Relaxed structures from a DFT study of the reaction O-H* + O-Zr(NEtMe)3* → (O)2Zr(NEtMe)2* + HNEtMe (later ligand exchange; following O-H* + Zr(NEtMe)4 → O-Zr(NEtMe)3* + HNEtMe; the grafted Zr is bonded to one O and two OH of the surface) on hydroxylated α-Al2O3(0001), with 15.3 bridging OH per nm²

They can include metastable forms, forms that only their symmetry keeps from distorting, and reference structures, such as a clean host or a free molecule. Many lattices were held, and may come from another functional. Learned potentials proposed many of the starting structures, and made any amorphous part.

A slab (49 Al, 9 C, 44 H, 3 N, 84 O and 1 Zr atoms), relaxed in r2SCAN+rVV10 with the first 35 atoms held:
190
Lattice="12.5758 0 0 -6.2879 10.891 0 0 0 25" pbc="T T F"
Al 0.001 0 6
Al 8.085 1.556 6
Al 3.594 3.112 6
Al -0.897 4.668 6
Al 7.187 6.224 6
Al 2.696 7.78 6
Al -1.796 9.335 6
O 11.002 0.59 6.137
O 1.299 1.069 6.137
O 3.871 1.453 6.137
O 6.511 2.146 6.137
O 9.383 2.625 6.137
O -0.621 3.009 6.137
O 2.019 3.702 6.137
O 4.892 4.181 6.137
O 7.464 4.565 6.137
O -2.472 5.258 6.137
O 0.401 5.737 6.137
O 2.972 6.121 6.137
O 5.612 6.814 6.137
O -4.091 7.293 6.137
O -1.519 7.677 6.137
O 1.121 8.369 6.137
O 3.994 8.848 6.137
O 6.565 9.233 6.137
O -3.37 9.925 6.137
O -0.498 10.404 6.137
O 2.074 10.789 6.137
Al 5.391 1.038 7.002
Al 0.899 2.594 7.002
Al 8.984 4.149 7.002
Al 4.492 5.705 7.002
Al 0.001 7.261 7.002
Al -4.491 8.817 7.002
Al 3.594 10.373 7.002
Al 2.694 0.517 7.281
Al 10.779 2.072 7.278
Al 6.291 3.63 7.277
Al 1.797 5.19 7.275
Al -2.695 6.744 7.277
Al 5.391 8.298 7.28
Al 0.899 9.855 7.279
O 4.272 0.072 8.283
O 6.785 0.559 8.276
O 9.598 0.93 8.277
O -0.215 1.622 8.281
O 2.295 2.116 8.281
O 5.104 2.487 8.282
O 7.872 3.174 8.278
O 10.385 3.665 8.277
O 0.614 4.042 8.275
O 3.381 4.735 8.271
O 5.894 5.224 8.274
O 8.706 5.597 8.274
O -1.116 6.292 8.274
O 1.398 6.786 8.276
O 4.212 7.155 8.274
O 6.974 7.845 8.278
O -3.094 8.342 8.276
O -0.286 8.715 8.277
O 2.478 9.401 8.28
O 4.991 9.891 8.277
O -4.777 10.268 8.28
Al 3.594 3.118 9.142
Al -0.899 4.669 9.139
Al 7.197 6.221 9.147
Al 8.086 1.548 9.151
Al 2.701 7.784 9.162
Al -1.802 9.339 9.155
Al 6.286 10.887 9.153
Al 5.38 1.04 9.613
Al 0.902 2.585 9.601
Al 8.987 4.142 9.607
Al 4.506 5.708 9.594
Al -0.009 7.275 9.597
Al -4.493 8.818 9.614
Al 3.588 10.361 9.612
O 2.205 3.626 10.447
O 0.208 5.629 10.436
O 2.98 6.344 10.433
O 8.357 0.118 10.46
O 11.183 0.468 10.462
O 1.1 0.961 10.474
O 3.846 1.683 10.473
O 6.697 2.032 10.462
O 9.204 2.514 10.467
O -0.602 3.22 10.479
O 4.707 4.075 10.46
O 7.473 4.784 10.452
O -2.276 5.13 10.459
O 5.809 6.694 10.454
O 8.311 7.181 10.458
O -1.524 7.907 10.456
O 1.298 8.249 10.469
O 3.795 8.731 10.466
O 6.558 9.443 10.467
O -3.196 9.821 10.475
O -0.69 10.303 10.463
Al 1.799 5.249 11.293
Al 2.67 0.533 11.431
Al 10.785 2.058 11.391
Al 6.302 3.626 11.38
Al -2.676 6.734 11.382
Al 5.374 8.267 11.4
Al 0.898 9.85 11.384
Al 8.065 1.572 11.722
Al 3.588 3.116 11.7
Al -0.892 4.669 11.704
Al 7.186 6.242 11.708
Al -1.828 9.37 11.721
Al 6.242 10.852 11.717
Al 2.638 7.764 11.767
O 5.118 2.642 12.547
H 1.088 3.375 12.545
O 4.216 7.291 12.526
O 4.045 0.005 12.617
O 6.941 0.442 12.608
O 9.605 1.101 12.563
O 2.348 2.113 12.586
O 7.666 3.096 12.622
O -1.99 3.544 12.617
O 0.703 4.275 12.616
O 3.253 4.664 12.629
O 6.053 5.105 12.573
H 4.008 5.289 12.563
O 8.725 5.76 12.562
O -1.275 6.2 12.576
O 1.596 6.579 12.644
H -0.528 6.826 12.578
O 6.768 7.748 12.624
O -2.933 8.214 12.604
O -0.282 8.889 12.563
O 2.258 9.312 12.628
O 5.109 9.74 12.592
H 3.033 9.903 12.633
O -4.782 10.458 12.59
H 4.783 0.637 12.661
O -0.461 1.46 12.653
H 0.395 1.898 12.735
H 8.413 3.719 12.651
H 7.515 8.372 12.66
H 7.341 0.153 13.434
H 6.424 4.833 13.416
H 9.781 1.328 13.477
H 5.288 2.813 13.474
H -1.61 3.269 13.456
H 8.872 6.035 13.469
H 4.286 7.335 13.486
H -2.565 7.951 13.452
H -0.113 9.17 13.464
H 5.416 9.46 13.458
H -4.602 10.733 13.492
H 2.325 2.401 13.585
Zr 1.841 5.417 14.326
H -0.707 7.493 14.585
H 4.927 4.915 14.8
H 3.535 9.055 14.826
H 3.51 0.887 14.859
H -2.221 5.544 14.934
H -0.087 3.231 15.034
N 2.024 3.249 14.962
H 5.577 6.525 15.072
H 0.627 1.625 15.168
C 0.767 2.681 15.448
H 4.052 3.277 15.438
C 4.82 5.804 15.424
N 3.458 6.299 15.352
N 0.366 6.072 15.632
C -0.75 6.989 15.553
H -2.927 7.052 15.584
C -2.117 6.319 15.699
H 5.045 8.585 15.652
C 3.132 2.814 15.811
C 3.965 8.725 15.777
C 3.346 1.3 15.861
C 3.279 7.442 16.248
H 2.494 0.787 16.314
H 2.207 7.641 16.344
H -0.648 7.768 16.332
H 4.225 1.065 16.469
H 0.683 2.737 16.546
H 5.089 5.525 16.457
H 3.827 9.525 16.51
H -2.244 5.859 16.682
H 3.008 3.185 16.848
C 0.561 5.57 16.985
H 1.489 4.99 17.053
H -0.254 4.917 17.326
H 3.652 7.182 17.255
H 0.645 6.4 17.706

A slab (49 Al, 9 C, 44 H, 3 N, 84 O and 1 Zr atoms), relaxed in r2SCAN+rVV10 with the first 35 atoms held:
190
Lattice="12.5758 0 0 -6.2879 10.891 0 0 0 25" pbc="T T F"
Al 0.001 0 6
Al 8.085 1.556 6
Al 3.594 3.112 6
Al -0.897 4.668 6
Al 7.187 6.224 6
Al 2.696 7.78 6
Al -1.796 9.335 6
O 11.002 0.59 6.137
O 1.299 1.069 6.137
O 3.871 1.453 6.137
O 6.511 2.146 6.137
O 9.383 2.625 6.137
O -0.621 3.009 6.137
O 2.019 3.702 6.137
O 4.892 4.181 6.137
O 7.464 4.565 6.137
O -2.472 5.258 6.137
O 0.401 5.737 6.137
O 2.972 6.121 6.137
O 5.612 6.814 6.137
O -4.091 7.293 6.137
O -1.519 7.677 6.137
O 1.121 8.369 6.137
O 3.994 8.848 6.137
O 6.565 9.233 6.137
O -3.37 9.925 6.137
O -0.498 10.404 6.137
O 2.074 10.789 6.137
Al 5.391 1.038 7.002
Al 0.899 2.594 7.002
Al 8.984 4.149 7.002
Al 4.492 5.705 7.002
Al 0.001 7.261 7.002
Al -4.491 8.817 7.002
Al 3.594 10.373 7.002
Al 2.694 0.518 7.282
Al 10.779 2.073 7.277
Al 6.29 3.629 7.279
Al 1.798 5.187 7.275
Al -2.695 6.745 7.278
Al 5.392 8.298 7.28
Al 0.897 9.856 7.279
O 4.273 0.071 8.28
O 6.785 0.558 8.275
O 9.597 0.93 8.276
O -0.219 1.622 8.275
O 2.295 2.118 8.279
O 5.107 2.49 8.281
O 7.873 3.175 8.279
O 10.384 3.665 8.277
O 0.612 4.044 8.272
O 3.384 4.735 8.273
O 5.894 5.223 8.275
O 8.707 5.596 8.276
O -1.115 6.292 8.277
O 1.399 6.785 8.276
O 4.212 7.155 8.273
O 6.974 7.843 8.276
O -3.093 8.341 8.277
O -0.288 8.714 8.278
O 2.477 9.401 8.277
O 4.989 9.891 8.275
O -4.777 10.264 8.274
Al 8.084 1.549 9.15
Al -0.899 4.665 9.138
Al 7.198 6.222 9.146
Al 2.702 7.784 9.149
Al 6.287 10.887 9.146
Al 3.598 3.117 9.157
Al -1.806 9.343 9.158
Al 5.376 1.041 9.613
Al 0.905 2.579 9.597
Al 8.987 4.141 9.609
Al 4.508 5.7 9.595
Al -0.012 7.279 9.596
Al -4.49 8.822 9.618
Al 3.586 10.365 9.609
O 1.084 0.945 10.446
O 2.204 3.634 10.433
O 0.213 5.631 10.442
O 2.982 6.348 10.436
O 8.358 0.119 10.461
O 11.176 0.466 10.461
O 3.852 1.682 10.463
O 6.7 2.032 10.461
O 9.209 2.516 10.471
O -0.596 3.223 10.476
O 4.694 4.077 10.477
O 7.47 4.781 10.454
O -2.271 5.127 10.465
O 5.809 6.692 10.454
O 8.31 7.178 10.459
O -1.524 7.906 10.459
O 1.299 8.253 10.466
O 3.795 8.732 10.461
O 6.553 9.435 10.464
O -3.2 9.827 10.479
O -0.692 10.305 10.464
Al 1.808 5.237 11.266
Al 10.799 2.057 11.39
Al 6.284 3.623 11.376
Al -2.676 6.73 11.381
Al 5.379 8.267 11.392
Al 0.892 9.854 11.382
Al 2.645 0.576 11.46
Al 8.071 1.577 11.719
Al 3.541 3.07 11.741
Al -0.875 4.661 11.707
Al 7.184 6.238 11.708
Al 2.653 7.783 11.739
Al -1.845 9.381 11.721
Al 6.241 10.85 11.707
O 5.115 2.638 12.546
H 1.173 3.348 12.543
O 4.215 7.291 12.52
O 4.038 0.002 12.633
O 6.951 0.442 12.613
O 9.614 1.108 12.57
O -0.42 1.475 12.639
O 2.299 2.086 12.561
O 7.661 3.096 12.626
O -1.967 3.541 12.633
O 0.738 4.255 12.626
O 6.05 5.104 12.581
H 4.023 5.248 12.591
O 8.725 5.751 12.562
O -1.264 6.195 12.581
O 1.588 6.609 12.626
H -0.545 6.851 12.56
O 6.767 7.746 12.625
O -2.935 8.205 12.601
O -0.291 8.89 12.567
O 2.263 9.314 12.626
O 5.104 9.739 12.589
H 3.034 9.91 12.633
O -4.797 10.436 12.597
H 4.769 0.642 12.671
H 0.478 1.866 12.656
H 8.401 3.728 12.653
O 3.241 4.658 12.663
H 7.506 8.378 12.667
H 7.372 0.141 13.424
H -1.54 3.222 13.433
H 6.438 4.813 13.41
H 5.441 9.461 13.445
H 9.771 1.362 13.48
H 5.321 2.76 13.473
H 8.87 6.031 13.467
H 4.301 7.379 13.473
H -2.575 7.956 13.456
H -0.136 9.2 13.461
H -4.637 10.828 13.46
H 2.146 2.72 14.079
Zr 1.788 5.501 14.264
H -0.825 7.454 14.591
H 4.865 4.897 14.766
H 3.551 9.051 14.828
H 3.426 0.856 14.939
H -2.234 5.431 14.902
N 1.971 3.208 15.006
H -0.141 3.252 15.078
H 5.537 6.489 15.067
H 0.542 1.63 15.263
N 3.417 6.293 15.342
C 4.77 5.774 15.407
C 0.686 2.686 15.514
H 4.003 3.239 15.455
N 0.33 6.085 15.631
H -3.014 6.882 15.593
C -0.841 6.939 15.554
H 5.051 8.544 15.649
C -2.166 6.19 15.687
C 3.974 8.705 15.776
C 3.285 1.276 15.941
C 3.098 2.787 15.865
C 3.258 7.436 16.241
H -0.782 7.715 16.34
H 2.191 7.661 16.333
H 2.433 0.782 16.415
H 5.033 5.478 16.437
H 4.17 1.042 16.538
H 3.853 9.505 16.515
H 0.64 2.804 16.599
H -2.264 5.7 16.659
H 2.954 3.216 16.865
C 0.558 5.623 16.991
H 1.514 5.091 17.065
H 3.621 7.164 17.25
H -0.227 4.942 17.353
H 0.607 6.47 17.695

A slab (49 Al, 6 C, 35 H, 2 N, 84 O and 1 Zr atoms), relaxed in r2SCAN+rVV10 with the first 35 atoms held:
177
Lattice="12.5758 0 0 -6.2879 10.891 0 0 0 25" pbc="T T F"
Al 0.001 0 6
Al 8.085 1.556 6
Al 3.594 3.112 6
Al -0.897 4.668 6
Al 7.187 6.224 6
Al 2.696 7.78 6
Al -1.796 9.335 6
O 11.002 0.59 6.137
O 1.299 1.069 6.137
O 3.871 1.453 6.137
O 6.511 2.146 6.137
O 9.383 2.625 6.137
O -0.621 3.009 6.137
O 2.019 3.702 6.137
O 4.892 4.181 6.137
O 7.464 4.565 6.137
O -2.472 5.258 6.137
O 0.401 5.737 6.137
O 2.972 6.121 6.137
O 5.612 6.814 6.137
O -4.091 7.293 6.137
O -1.519 7.677 6.137
O 1.121 8.369 6.137
O 3.994 8.848 6.137
O 6.565 9.233 6.137
O -3.37 9.925 6.137
O -0.498 10.404 6.137
O 2.074 10.789 6.137
Al 5.391 1.038 7.002
Al 0.899 2.594 7.002
Al 8.984 4.149 7.002
Al 4.492 5.705 7.002
Al 0.001 7.261 7.002
Al -4.491 8.817 7.002
Al 3.594 10.373 7.002
Al 2.695 0.52 7.277
Al 10.781 2.075 7.279
Al 6.288 3.631 7.278
Al 1.798 5.187 7.28
Al -2.694 6.741 7.278
Al 5.39 8.298 7.278
Al 0.899 9.854 7.277
O 4.279 0.066 8.277
O 6.788 0.558 8.278
O 9.6 0.932 8.276
O -0.215 1.623 8.277
O 2.297 2.115 8.275
O 5.107 2.486 8.276
O 7.869 3.178 8.278
O 10.379 3.674 8.277
O 0.616 4.045 8.277
O 3.377 4.734 8.277
O 5.89 5.226 8.274
O 8.7 5.598 8.277
O -1.115 6.291 8.282
O 1.395 6.783 8.278
O 4.208 7.154 8.275
O 6.972 7.846 8.278
O -3.092 8.335 8.276
O -0.285 8.71 8.278
O 2.479 9.401 8.278
O 4.993 9.895 8.275
O -4.773 10.267 8.274
Al 0.006 0.002 9.146
Al 8.088 1.556 9.148
Al 3.593 3.111 9.149
Al 7.187 6.221 9.149
Al 2.695 7.776 9.148
Al -1.796 9.333 9.138
Al -0.894 4.667 9.151
Al 5.388 1.039 9.605
Al 0.897 2.6 9.61
Al 8.978 4.152 9.607
Al 4.487 5.703 9.608
Al -0.004 7.256 9.614
Al -4.494 8.813 9.604
Al 3.597 10.372 9.602
O -3.185 9.822 10.447
O 8.366 0.125 10.453
O 11.188 0.477 10.46
O 1.112 0.966 10.459
O 3.87 1.674 10.458
O 6.696 2.029 10.465
O 9.194 2.52 10.461
O -0.632 3.232 10.451
O 2.204 3.59 10.465
O 4.71 4.07 10.454
O 7.459 4.786 10.46
O -2.291 5.151 10.472
O 0.206 5.633 10.473
O 2.967 6.344 10.458
O 5.799 6.701 10.457
O 8.296 7.181 10.459
O -1.522 7.897 10.478
O 1.298 8.265 10.466
O 3.811 8.74 10.454
O 6.569 9.46 10.458
O -0.68 10.293 10.465
Al 2.694 0.52 11.381
Al 10.779 2.069 11.379
Al 6.288 3.626 11.384
Al 1.804 5.188 11.424
Al -2.704 6.731 11.405
Al 5.4 8.303 11.381
Al 0.919 9.862 11.361
Al 12.555 0.024 11.714
Al 8.063 1.576 11.719
Al 3.576 3.13 11.71
Al -0.937 4.682 11.713
Al 7.15 6.242 11.715
Al 2.704 7.784 11.712
Al -1.83 9.355 11.687
O 4.249 7.323 12.539
O 6.942 0.427 12.598
H 4.814 0.601 12.644
O 9.602 1.09 12.561
O -0.422 1.545 12.619
O 2.45 1.996 12.601
H 0.328 2.166 12.639
O 5.115 2.644 12.561
O 7.659 3.093 12.626
O 10.524 3.537 12.601
H 8.416 3.705 12.648
O 0.605 4.246 12.564
O 3.178 4.636 12.609
O 6.034 5.105 12.605
O 8.682 5.765 12.57
O 1.632 6.682 12.638
O 6.771 7.773 12.617
O -2.98 8.238 12.552
H 7.526 8.387 12.614
O -0.3 8.903 12.632
O 2.277 9.315 12.596
O 5.141 9.784 12.597
H 3.026 9.938 12.638
O -4.77 10.443 12.569
O -2.218 10.863 12.618
H 3.904 5.279 12.668
O -1.36 6.197 12.674
H 7.322 0.148 13.437
H 2.84 1.727 13.438
H -1.64 3.252 13.423
H 6.436 4.819 13.431
H 5.525 9.489 13.428
H 9.773 1.355 13.466
H 5.271 2.917 13.466
H 0.716 4.436 13.519
H 8.851 6.001 13.483
H 4.396 7.499 13.468
H -2.829 8.093 13.487
H -0.297 9.348 13.511
H -4.63 10.753 13.464
Zr 0.092 6.939 13.777
H 2.561 3.872 14.886
H 2.013 9.06 14.945
H -1.711 4.598 15.121
N 0.242 5.345 15.165
H -2.742 8.809 15.245
H -2.302 7.072 15.341
N 0.011 8.503 15.286
H -0.502 3.375 15.548
H 2.092 6.19 15.624
C -0.77 4.44 15.662
C 1.272 9.054 15.754
C 2.268 4.076 15.921
C -2.327 8.026 15.89
C 1.451 5.366 15.978
H 1.159 10.097 16.102
H 1.697 3.226 16.306
C -0.94 8.421 16.374
H 3.176 4.167 16.527
H 1.696 8.489 16.605
H -0.977 4.601 16.734
H -3.017 7.881 16.725
H -1.016 9.393 16.893
H 1.203 5.603 17.029
H -0.605 7.695 17.143

A slab (49 Al, 6 C, 35 H, 2 N, 84 O and 1 Zr atoms), relaxed in r2SCAN+rVV10 with the first 35 atoms held:
177
Lattice="12.5758 0 0 -6.2879 10.891 0 0 0 25" pbc="T T F"
Al 0.001 0 6
Al 8.085 1.556 6
Al 3.594 3.112 6
Al -0.897 4.668 6
Al 7.187 6.224 6
Al 2.696 7.78 6
Al -1.796 9.335 6
O 11.002 0.59 6.137
O 1.299 1.069 6.137
O 3.871 1.453 6.137
O 6.511 2.146 6.137
O 9.383 2.625 6.137
O -0.621 3.009 6.137
O 2.019 3.702 6.137
O 4.892 4.181 6.137
O 7.464 4.565 6.137
O -2.472 5.258 6.137
O 0.401 5.737 6.137
O 2.972 6.121 6.137
O 5.612 6.814 6.137
O -4.091 7.293 6.137
O -1.519 7.677 6.137
O 1.121 8.369 6.137
O 3.994 8.848 6.137
O 6.565 9.233 6.137
O -3.37 9.925 6.137
O -0.498 10.404 6.137
O 2.074 10.789 6.137
Al 5.391 1.038 7.002
Al 0.899 2.594 7.002
Al 8.984 4.149 7.002
Al 4.492 5.705 7.002
Al 0.001 7.261 7.002
Al -4.491 8.817 7.002
Al 3.594 10.373 7.002
Al 2.695 0.52 7.277
Al 10.781 2.076 7.279
Al 6.288 3.631 7.278
Al 1.798 5.187 7.28
Al -2.694 6.741 7.278
Al 5.39 8.298 7.279
Al 0.899 9.854 7.278
O 4.277 0.067 8.276
O 6.788 0.559 8.276
O 9.6 0.933 8.276
O -0.215 1.624 8.277
O 2.296 2.116 8.276
O 5.107 2.487 8.276
O 7.869 3.178 8.278
O 10.38 3.673 8.277
O 0.615 4.045 8.277
O 3.377 4.735 8.278
O 5.89 5.227 8.274
O 8.7 5.599 8.277
O -1.115 6.29 8.283
O 1.395 6.782 8.277
O 4.208 7.155 8.277
O 6.972 7.846 8.279
O -3.093 8.336 8.276
O -0.285 8.71 8.277
O 2.48 9.401 8.277
O 4.993 9.895 8.276
O -4.773 10.267 8.274
Al 0.006 0.002 9.146
Al 8.088 1.556 9.148
Al 3.592 3.113 9.149
Al -0.895 4.667 9.15
Al 7.186 6.221 9.15
Al 2.694 7.776 9.15
Al -1.796 9.334 9.138
Al 5.387 1.041 9.604
Al 0.897 2.601 9.61
Al 8.978 4.151 9.607
Al 4.487 5.705 9.609
Al -0.003 7.257 9.614
Al -4.492 8.813 9.605
Al 3.597 10.372 9.602
O -3.186 9.82 10.45
O 8.366 0.124 10.451
O 11.189 0.477 10.46
O 1.112 0.966 10.46
O 3.869 1.676 10.458
O 6.696 2.03 10.464
O 9.195 2.52 10.463
O -0.631 3.231 10.455
O 2.201 3.593 10.467
O 4.71 4.071 10.454
O 7.46 4.786 10.46
O -2.292 5.147 10.471
O 0.207 5.631 10.473
O 2.968 6.346 10.461
O 5.799 6.701 10.458
O 8.299 7.182 10.462
O -1.526 7.898 10.473
O 1.305 8.264 10.458
O 3.812 8.742 10.457
O 6.57 9.459 10.459
O -0.681 10.296 10.457
Al 2.694 0.521 11.381
Al 10.778 2.067 11.379
Al 6.288 3.626 11.384
Al 1.804 5.193 11.426
Al -2.7 6.732 11.402
Al 5.399 8.302 11.382
Al 0.917 9.858 11.354
Al 12.555 0.021 11.714
Al 8.062 1.574 11.719
Al 3.575 3.133 11.711
Al -0.938 4.678 11.711
Al 7.154 6.243 11.716
Al 2.704 7.791 11.717
Al -1.823 9.359 11.69
O 4.248 7.323 12.542
O 6.94 0.426 12.594
H 4.816 0.607 12.633
O 9.603 1.089 12.559
O -0.419 1.544 12.619
O 2.446 2.001 12.6
H 0.338 2.156 12.633
O 5.113 2.646 12.562
O 7.659 3.091 12.626
O 10.531 3.535 12.615
H 8.415 3.704 12.649
O 0.601 4.256 12.575
O 3.181 4.644 12.605
O 6.038 5.105 12.606
O 8.686 5.767 12.57
O 1.622 6.693 12.639
O 6.771 7.773 12.618
O -2.971 8.241 12.563
H 7.523 8.39 12.614
O -0.285 8.896 12.589
O 2.272 9.315 12.609
O 5.142 9.783 12.598
O -4.769 10.443 12.569
O -2.216 10.869 12.614
H 3.91 5.285 12.654
O -1.355 6.194 12.658
H 3.02 9.937 12.651
H 7.321 0.134 13.429
H 2.833 1.739 13.44
H -1.607 3.23 13.416
H 6.439 4.819 13.431
H 5.524 9.491 13.43
H 9.763 1.35 13.467
H 5.268 2.923 13.466
H 0.693 4.407 13.536
H 8.859 5.983 13.486
H 4.394 7.511 13.469
H -2.837 8.093 13.5
H -0.167 9.293 13.492
H -4.629 10.754 13.465
Zr 0.08 6.94 13.774
H -2.22 4.974 14.911
H 2.548 5.317 14.872
H 5.399 0.347 15.005
N 0.48 5.433 15.229
N -0.086 8.589 15.173
H -2.109 9.08 15.152
H 1.895 7.99 15.549
C 1.821 5.058 15.645
H 1.902 3.968 15.812
H -2.002 6.523 15.765
C -1.223 9.245 15.786
C -1.915 5.431 15.858
C 1.105 8.608 16.001
C -1.068 10.754 15.97
H 1.544 9.612 16.112
C -0.493 5.031 16.228
H 4.313 0.295 16.405
H -0.455 3.936 16.379
H 6.051 0.1 16.641
H -2.62 5.122 16.634
H 2.112 5.545 16.592
H -1.458 8.788 16.768
H 0.921 8.206 17.013
H -0.239 5.473 17.21

A slab (49 Al, 6 C, 35 H, 2 N, 84 O and 1 Zr atoms), relaxed in r2SCAN+rVV10 with the first 35 atoms held:
177
Lattice="12.5758 0 0 -6.2879 10.891 0 0 0 25" pbc="T T F"
Al 0.001 0 6
Al 8.085 1.556 6
Al 3.594 3.112 6
Al -0.897 4.668 6
Al 7.187 6.224 6
Al 2.696 7.78 6
Al -1.796 9.335 6
O 11.002 0.59 6.137
O 1.299 1.069 6.137
O 3.871 1.453 6.137
O 6.511 2.146 6.137
O 9.383 2.625 6.137
O -0.621 3.009 6.137
O 2.019 3.702 6.137
O 4.892 4.181 6.137
O 7.464 4.565 6.137
O -2.472 5.258 6.137
O 0.401 5.737 6.137
O 2.972 6.121 6.137
O 5.612 6.814 6.137
O -4.091 7.293 6.137
O -1.519 7.677 6.137
O 1.121 8.369 6.137
O 3.994 8.848 6.137
O 6.565 9.233 6.137
O -3.37 9.925 6.137
O -0.498 10.404 6.137
O 2.074 10.789 6.137
Al 5.391 1.038 7.002
Al 0.899 2.594 7.002
Al 8.984 4.149 7.002
Al 4.492 5.705 7.002
Al 0.001 7.261 7.002
Al -4.491 8.817 7.002
Al 3.594 10.373 7.002
Al 2.695 0.52 7.277
Al 10.781 2.076 7.279
Al 6.288 3.631 7.278
Al 1.798 5.187 7.28
Al -2.694 6.741 7.278
Al 5.39 8.298 7.278
Al 0.9 9.854 7.278
O 4.277 0.067 8.275
O 6.789 0.558 8.277
O 9.599 0.932 8.276
O -0.215 1.624 8.276
O 2.296 2.116 8.275
O 5.107 2.486 8.277
O 7.869 3.178 8.278
O 10.38 3.674 8.278
O 0.616 4.045 8.277
O 3.378 4.735 8.278
O 5.89 5.226 8.274
O 8.7 5.599 8.278
O -1.115 6.291 8.282
O 1.395 6.782 8.278
O 4.208 7.155 8.276
O 6.972 7.846 8.279
O -3.093 8.336 8.275
O -0.284 8.71 8.278
O 2.48 9.401 8.278
O 4.993 9.894 8.275
O -4.773 10.267 8.274
Al 0.005 0.002 9.145
Al 8.088 1.556 9.149
Al 3.593 3.112 9.15
Al 2.694 7.775 9.149
Al -1.796 9.334 9.135
Al -0.894 4.667 9.152
Al 7.186 6.22 9.15
Al 5.388 1.041 9.604
Al 0.897 2.601 9.609
Al 8.979 4.152 9.607
Al 4.487 5.704 9.609
Al -0.004 7.257 9.615
Al -4.494 8.812 9.604
Al 3.596 10.371 9.602
O -3.187 9.821 10.447
O 8.367 0.123 10.456
O 11.188 0.476 10.458
O 1.112 0.965 10.457
O 3.869 1.675 10.457
O 6.697 2.029 10.464
O 9.194 2.519 10.461
O -0.63 3.233 10.453
O 2.204 3.592 10.466
O 4.71 4.071 10.456
O 7.46 4.786 10.46
O -2.291 5.15 10.473
O 0.207 5.633 10.475
O 2.969 6.344 10.459
O 5.8 6.701 10.458
O 8.298 7.183 10.464
O -1.527 7.897 10.474
O 1.301 8.265 10.463
O 3.81 8.742 10.458
O 6.568 9.458 10.458
O -0.682 10.295 10.458
Al 2.693 0.522 11.379
Al 10.779 2.069 11.376
Al 6.288 3.626 11.384
Al 1.806 5.188 11.427
Al -2.702 6.731 11.407
Al 5.399 8.302 11.382
Al 0.916 9.86 11.361
Al 12.555 0.02 11.711
Al 8.064 1.574 11.72
Al 3.576 3.133 11.713
Al -0.936 4.682 11.716
Al 7.151 6.242 11.717
Al 2.705 7.787 11.714
Al -1.83 9.358 11.68
O 4.249 7.323 12.54
O 6.941 0.427 12.598
H 4.816 0.605 12.638
O 9.605 1.09 12.562
O -0.417 1.546 12.61
O 2.444 1.998 12.596
H 0.338 2.161 12.616
O 5.115 2.642 12.56
O 7.66 3.092 12.626
O 10.525 3.536 12.605
H 8.418 3.704 12.644
O 0.604 4.254 12.572
O 3.174 4.633 12.619
O 6.038 5.103 12.607
O 8.684 5.766 12.568
O 1.633 6.681 12.633
O 6.77 7.773 12.619
O -2.973 8.245 12.567
H 7.526 8.387 12.615
O -0.294 8.902 12.596
O 2.27 9.308 12.616
O 5.142 9.784 12.599
O -4.769 10.442 12.567
O -2.216 10.867 12.611
H 3.898 5.277 12.681
O -1.362 6.197 12.671
H 3.019 9.93 12.659
H 7.321 0.144 13.435
H 2.82 1.741 13.442
H -1.637 3.245 13.423
H 6.444 4.814 13.429
H 5.529 9.489 13.428
H 9.775 1.364 13.464
H 5.27 2.917 13.465
H 0.734 4.424 13.528
H 8.871 5.969 13.485
H 4.399 7.502 13.468
H -2.822 8.108 13.503
H -0.29 9.31 13.495
H -4.63 10.746 13.465
Zr 0.095 6.942 13.769
H -0.137 2.639 14.938
H -2.453 9.927 15.04
H -1.679 4.651 15.12
N 0.26 5.378 15.189
N -0.096 8.516 15.219
H 1.817 9.345 15.295
H -1.899 7.503 15.505
H 2.121 6.253 15.623
C -0.788 4.555 15.759
C -0.432 3.074 15.899
C 0.905 9.305 15.901
C -1.318 8.327 15.974
C -2.217 9.563 16.047
C 1.416 5.526 16.053
H 0.589 10.347 16.081
H 1.987 4.594 16.179
H -1.286 2.506 16.283
H 0.396 2.93 16.598
H -3.148 9.344 16.58
H -1.713 10.373 16.581
H -1.083 4.94 16.754
H 1.173 8.882 16.886
H -1.103 7.964 16.996
H 1.141 5.892 17.058
